Interstitial Ta in diamond cubic Si [Fd-3m] (charge +2, spin 3/2, about Td symmetry, nucleus: Si with 4 Si at 2.34 to 2.44 Å and 1 Ta at 2.49 Å, 2.49 Å from the atom with the most spin, mean of 4 alike) was studied in HSE06 (remark: sensitive to the k-mesh; the isotropic part lacks core polarization), where its ²⁹Si a_iso equals 10.5 MHz and its anisotropic HF interaction constant b for ²⁹Si (defined by A∥ = a + 2b) equals 0.00 MHz.